Simulation summary

Task: estimate the HSE06 result for Ba1 P2 Ti1 (space group R-3m, no. 166).
Answer: heat of formation -1.06 eV/atom

Q: What does PET-MAD-S 1.6+D3(BJ) (machine-learned potential) give for Cd1 Li1 Rb1 Se2 (space group I-4m2, no. 119)?
A: The heat of formation is -1.24 eV/atom.

Q: What does r²SCAN give for C1 Ge3 Si6 (space group Cm, no. 8)?
A: The heat of formation is 0.20 eV/atom.

Task: estimate the optB88-vdW result for Ti5MoN6 (space group P-62m) (remark: doubtful: it includes the strain energy of another functional's geometry).
Answer: heat of formation -1.51 eV/atom

Q: What does SOGGA11 give for Co2 Fe6 Ni1 Si3 (space group Imm2, no. 44)?
A: The heat of formation is -0.25 eV/atom.

Task: estimate the PET-MAD-S 1.6 (machine-learned potential) result for Ta3NbGa4 (space group Cm).
Answer: heat of formation -0.29 eV/atom

Task: estimate the LDA result for Al1 In1 Mn1 (space group Pmmm, no. 47) (remark: doubtful: it includes the strain energy of another functional's geometry).
Answer: heat of formation 0.04 eV/atom

Q: What does PBEsol give for Hg5 Se2 Te3 (space group I-4m2, no. 119)?
A: The heat of formation is -0.16 eV/atom.

Task: estimate the LDA result for Li1 Mg1 Sc4 (space group P-1, no. 2) (remark: doubtful: it includes the strain energy of another functional's geometry).
Answer: heat of formation 0.08 eV/atom

Q: What does r²SCAN give for Cd1 Mg1 Te4 Zn2 (space group P-4m2, no. 115)?
A: The heat of formation is -0.67 eV/atom.

Task: estimate the r2SCAN+D3(BJ) result for I4 Li1 Sc1 (space group P2/m, no. 10).
Answer: heat of formation -1.66 eV/atom

Task: estimate the PBEsol result for Au2 O2 Sr1 (space group I4_1/amd, no. 141).
Answer: heat of formation -1.14 eV/atom

Task: estimate the r²SCAN result for Cd1 Mg1 Sb4 Si2 (space group I-4, no. 82).
Answer: heat of formation -0.06 eV/atom

Task: estimate the MS-B86bl result for Cu3 Ni1 (space group I4/mmm, no. 139).
Answer: heat of formation 0.03 eV/atom

Task: estimate the optB88-vdW result for MoTeS4 (space group P2/m) (remark: doubtful: it includes the strain energy of another functional's geometry).
Answer: heat of formation -0.32 eV/atom

Q: What does MS-B86bl give for Ge1 Ir1 Mn2 (space group P4/mmm, no. 123)?
A: The heat of formation is -0.26 eV/atom.

Q: What does vdW-DF2 give for CuSi2P3 (space group Imm2)?
A: The heat of formation is -0.20 eV/atom.

Q: What does r²SCAN give for As2 Ga2 In3 P3 (space group R3m, no. 160)?
A: The heat of formation is -0.37 eV/atom.

Q: What does HSE06 give for BeMg4SSe4 (space group R3m)?
A: The heat of formation is -1.29 eV/atom.

Task: estimate the optPBE-vdW result for MoCo2NiAl2 (space group I4mm).
Answer: heat of formation -0.40 eV/atom

Q: What does SevenNet-0 (machine-learned potential) give for Co2Ga2Ge (space group P-3m1)?
A: The heat of formation is -0.30 eV/atom.

Task: estimate the PBEsol result for Hf1 N6 Zr5 (space group P-6m2, no. 187).
Answer: heat of formation -1.88 eV/atom

Q: What does r²SCAN give for C1 N3 Ta1 W3 (space group Pmm2, no. 25)?
A: The heat of formation is -0.52 eV/atom.

Q: What does LDA give for Bi1 H2 S4 Sb1 (space group Cm, no. 8) (remark: doubtful: it includes the strain energy of another functional's geometry)?
A: The heat of formation is -0.29 eV/atom.

Task: estimate the HSE06 result for Al2 In2 P1 Sb3 (space group Pmm2, no. 25) (remark: doubtful: it includes the strain energy of another functional's geometry).
Answer: heat of formation -0.27 eV/atom

Q: What does PET-OMAD-S (machine-learned potential) give for Cl2 Na1 (space group C2/m, no. 12)?
A: The heat of formation is -1.24 eV/atom.

Q: What does rSCAN give for Al1 Ba2 O6 Ru1 (space group Fm-3m, no. 225) (remark: not the ground state; doubtful: it includes the strain energy of another functional's geometry)?
A: The heat of formation is -2.58 eV/atom.

Q: What does optB86b-vdW give for O8 Ta2 Ti1 V1 (space group Imm2, no. 44) (remark: doubtful: it includes the strain energy of another functional's geometry)?
A: The heat of formation is -2.96 eV/atom.

Task: estimate the PBEsol result for Ga2TeS (space group R3m).
Answer: heat of formation -0.27 eV/atom

Task: estimate the HSE06 result for Ca2 Cu1 Hg1 P2 (space group P-6m2, no. 187).
Answer: heat of formation -0.63 eV/atom

Task: estimate the r²SCAN result for Al2 C1 Te1 (space group P-4m2, no. 115).
Answer: heat of formation -0.15 eV/atom

Q: What does SevenNet-l3i5 (machine-learned potential) give for F4 O2 Os1 Rb2 (space group C2/m, no. 12)?
A: The heat of formation is -2.06 eV/atom.